DFT results

[RPBE//r2SCAN+rVV10] amorphous SiO2 bearing 1.4 free OH groups per nm², reaction Si* + WCl6(g) → [1 W in Si's place, with 2 Cl adsorbed]* + SiCl4(g) at a top Si atom (originally bonded to 4 O), 1.45 nm² surface cell (remark: not checked against measurements; a state may be metastable; another Si also takes a fifth neighbour, which the equation doesn't show; one patch of a glass that a learned potential made; the site is in a strained three-membered ring; the surface is metastable, as it has a lower form): ΔE of the conversion reaction = -0.73 eV